La2BeB7 (Pmc21) by r2SCAN meta-GGA => formation energy from the elements -0.52 eV/atom
BaPbSi3O9 (P-6c2, #188) by r2SCAN meta-GGA => formation energy from the elements -2.67 eV/atom
CoVO4 (Cmcm, #63) by r²SCAN+U => formation energy from the elements -1.81 eV/atom
ordered Hg0.75Cd0.25O (C2, #5) by r²SCAN+rVV10 => formation energy from the elements -0.66 eV/atom
Ba2PtTiO6 (Fm-3m) by r²SCAN+rVV10 => formation energy from the elements -2.64 eV/atom
Cu3Hg2Be2In2AlTe10 (C2, #5) by HSE06 hybrid DFT => formation energy from the elements -0.42 eV/atom
TaReO6 (R3) by r2SCAN meta-GGA => formation energy from the elements -2.26 eV/atom
TbCrO3 (Pnma, #62) by r²SCAN+U => formation energy from the elements -3.25 eV/atom